formula	symmetry	system	theory	remark	E_rel (reference: I4/mmm ordering, 100% unlike pairs) [meV per atom]
Co-Ni-Ag-Al compound CoNiAgAl3	I4/mmm	I4/mmm-type order, 80% pairs of dissimilar atoms	PBEsol+SOC	doubtful: it includes the strain energy of another functional's geometry	-5.150